DFT results

According to WC, SnSi2O6 (C2, No. 5) (at a pressure of 9 GPa) (remark: doubtful: it relaxed to a cell whose proportions differ from the given one's by over 8%) has a directionally averaged hole effective mass (harmonic mean) of 2.086 m_e. According to optB88-vdW, paraelectric NbLiO3 (R-3c, No. 167) (under uniaxial strain of +2% in the [1-100] direction) (remark: doubtful) has a directionally averaged hole effective mass (harmonic mean) of 1.859 m_e. According to PBEsol+D3(BJ), ordered Mg0.4Zn0.6O (R3m, No. 160) has a directionally averaged hole effective mass (harmonic mean) of 0.774 m_e. According to GGA-PBEsol, ScInO3 (P6_3/mmc, No. 194) (+1.5% isotropic strain within the (0001) plane) (remark: doubtful) has a directionally averaged hole effective mass (harmonic mean) of 0.646 m_e. According to LDA, defect chalcopyrite CdGa2Se4 (I-4) (+4.5% biaxial strain in the (001) plane) has a directionally averaged hole effective mass (harmonic mean) of 0.283 m_e, a strain-induced change in total energy of 12.70 meV per atom and an average of the two in-plane principal stresses (tension taken as positive) of 1.741 GPa. According to LDA, Mg6CdSe3Te4 (R3m, No. 160) has a directionally averaged hole effective mass (harmonic mean) of 0.342 m_e. According to LDA, ordered BTa0.5Nb0.5O4 (I-4m2, No. 119) (under uniaxial strain of +1% in the [110] direction) has a directionally averaged hole effective mass (harmonic mean) of 1.825 m_e, a strain-induced change in total energy of 0.643 meV per atom and a stress along the uniaxial loading direction (positive for tension) of 2.676 GPa. According to GGA-PBEsol, 4H-Si has a directionally averaged hole effective mass (harmonic mean) of 0.285 m_e. In experiments on Si (Fd-3m), the hole mass is 0.5 m_e (single effective mass). According to SCAN, Cs2TlBiF6 (Fm-3m) has a directionally averaged hole effective mass (harmonic mean) of 0.342 m_e. According to PW91, LaCuOS (P4/nmm) (+0.5% biaxial strain in the (110) plane) has a directionally averaged hole effective mass (harmonic mean) of 0.806 m_e. According to PW91, a 2D slab of Bi2Te2S (uniaxial Δa/a0 = +1.2%, with a the shortest lattice vector) has a directionally averaged hole effective mass (harmonic mean) of 0.331 m_e. At the LDA level, ScCl3 (R-3) (+3% biaxial strain in the (0001) plane) shows a directionally averaged hole effective mass (harmonic mean) of 0.988 m_e, a strain-induced change in total energy of 5.550 meV per atom and an average of the two in-plane principal stresses (tension taken as positive) of 1.678 GPa. At the GGA-PBE level, NbScO4 (Cmmm, No. 65) (+2.25% shear, axes [001] and [100]) shows a directionally averaged hole effective mass (harmonic mean) of 2.187 m_e, a strain-induced change in total energy of 2.287 meV per atom and a shear stress τ of 2.691 GPa. At the PBE+D4 level, Cu6NBr3 (Fm-3m, No. 225) shows a directionally averaged hole effective mass (harmonic mean) of 0.665 m_e. At the GFN1-xTB (tight binding) level, ordered Ge0.3Si0.7 (Cm, No. 8) ([100] axis strained by +2.4%, remaining dimensions unchanged) shows a directionally averaged hole effective mass (harmonic mean) of 0.237 m_e, a strain-induced change in total energy of 5.616 meV per atom and a stress along the uniaxial loading direction (positive for tension) of 3.228 GPa. According to PBEsol+D3(BJ), Si2As2O (Cmc21) has a directionally averaged hole effective mass (harmonic mean) of 0.623 m_e. According to r2SCAN+rVV10, TaY3O7 (Cmcm, No. 63) (at the lattice parameters of Sc3TaO7) has a directionally averaged hole effective mass (harmonic mean) of 1.995 m_e. According to GGA-PBEsol, α-GeTe (R3m, No. 160) (remark: doubtful: the gap is so narrow that the bands may be inverted) has a directionally averaged hole effective mass (harmonic mean) of 0.121 m_e. When it is measured, the hole mass is 0.3 m_e (2e+20 carriers per cm³, density-of-states). At the GGA-PBEsol level, ordered In0.5Al1.5O3 (R3, No. 146) shows a directionally averaged hole effective mass (harmonic mean) of 2.101 m_e. According to SCAN, Mg7SeSTe5 (Cm, No. 8) has a directionally averaged hole effective mass (harmonic mean) of 0.717 m_e. At the GGA-PBEsol level, Sc2GaAlN4 (P3m1) shows a directionally averaged hole effective mass (harmonic mean) of 3.184 m_e. At the LDA level, ordered AlP0.25As0.75 (R3m, No. 160) shows a directionally averaged hole effective mass (harmonic mean) of 0.279 m_e, a GH of 44.37 GPa, a Young's modulus E in the Hill approximation of 111.8 GPa, an elastic stiffness c11 of 145.4 GPa and an elastic stiffness c12 of 48.42 GPa. According to mBJ, SnGeO4 (Pmn21) (+2% uniaxial strain along [100], other dimensions held) has a directionally averaged hole effective mass (harmonic mean) of 1.888 m_e. At the GGA-PBE level, scheelite NbLaO4 (remark: doubtful) shows a directionally averaged hole effective mass (harmonic mean) of 2.224 m_e. According to r²SCAN, rock-salt LiBr (at a pressure of 1 GPa) (remark: doubtful) has a directionally averaged hole effective mass (harmonic mean) of 0.894 m_e. At the GGA-PBEsol level, ordered Sn0.75Si0.25O2 (R-3, No. 148) (remark: doubtful) shows a directionally averaged hole effective mass (harmonic mean) of 2.400 m_e. At the GGA-PBEsol level, NbPb2LaO6 (Pmm2, No. 25) (remark: doubtful) shows a directionally averaged hole effective mass (harmonic mean) of 0.975 m_e. According to r²SCAN, AlGaO3 (R3, No. 146) has a directionally averaged hole effective mass (harmonic mean) of 1.679 m_e. According to PBE+D3(BJ), SnSb2O6 (R3) (+1% uniaxial strain along [11-20]) (remark: doubtful) has a directionally averaged hole effective mass (harmonic mean) of 2.395 m_e. According to GFN1-xTB (tight binding), rock-salt AgCl (Fm-3m, No. 225) (+1.5% shear, axes [001] and [110]) (remark: doubtful) has a directionally averaged hole effective mass (harmonic mean) of 0.935 m_e. According to r2SCAN+D3(BJ), SbSBr (Pnma) has a directionally averaged hole effective mass (harmonic mean) of 0.693 m_e. At the GGA-PBE level, Ca3SeTe2 (P-6m2) shows a directionally averaged hole effective mass (harmonic mean) of 0.463 m_e, a GH of 22.65 GPa, a Young's modulus E in the Hill approximation of 57.04 GPa, an elastic stiffness c11 of 67.32 GPa and an elastic stiffness c12 of 24.82 GPa.